First-principles data

crystal	symmetry	system	functional	result
CuGaO2	Pna21, no. 33	(100) facet, 13.3 Å thick layer	DFT-PBEsol	CBM depth below vacuum 4.8 eV
Si4C3Ge	Amm2, no. 38	neutral germanium vacancy, simulation box of 32 atoms	LAK	density of states within about 0.4 eV of the Fermi energy 0.085 states/eV per atom